{"compound": "WCoP", "space_group": "Pnma", "method": "GGA-PBE", "formation energy [eV/atom]": -0.45}
{"compound": "W2BiRbO8", "space_group": "C2/c, No. 15", "method": "r²SCANh", "volume [Å³/atom]": 13.9}
{"compound": "SrAcVTcO6", "space_group": "C2/m", "method": "r²SCAN", "formation energy [eV/atom]": -2.86}
{"compound": "CoF3", "space_group": "C2/c", "method": "PBE+U", "lead of the best altermagnetic order over the best other [meV per magnetic atom]": 42.2, "mean altermagnetic splitting [eV]": 0.048, "largest altermagnetic splitting [eV]": 0.24}
{"compound": "LiB6C", "space_group": "Amm2", "method": "GGA-PBE", "net magnetic moment [μB/atom]": 0.00}
{"compound": "BiHf2O3F5", "space_group": "Cm", "method": "HSE", "computed least direct gap [eV]": 5.37, "density [g/cm³]": 8.38, "energy above competing phases [meV/atom]": 134}
{"compound": "Ga3Cr2", "space_group": "P4/m, No. 83", "method": "r²SCAN", "density [g/cm³]": 7.01, "cohesive energy [eV/atom]": 3.13, "states at Fermi level [per eV per atom]": 0.551}
{"compound": "cobalt oxide hydroxide", "space_group": "R3m, No. 160", "method": "r²SCAN", "formation energy [eV/atom]": -1.25}
{"compound": "MoCrAc2O6", "space_group": "P2_1/c, No. 14", "method": "r²SCAN+U", "volume [Å³/atom]": 13.2}
{"compound": "cubic double perovskite barium zinc tungstate", "method": "r²SCANh", "computed least direct gap [eV]": 4.40, "density [g/cm³]": 7.72, "energy above competing phases [meV/atom]": -18}
{"compound": "Co9Fe8Y2", "space_group": "P6/mmm, No. 191", "method": "r²SCAN", "formation energy [eV/atom]": -0.06}
{"compound": "PtPdI4", "space_group": "P2_1, No. 4", "method": "rev-vdW-DF2", "formation energy [eV/atom]": -0.17}